PbSn6GeSi4 (space group No. 21) by r2SCAN -> mean nearest-neighbour (NN) distance of lead for a coordination number of 4 2.826 Å
BeCdSnPbAs4 (space group C2) by r2SCAN -> mean nearest-neighbour (NN) distance of lead for a coordination number of 4 2.705 Å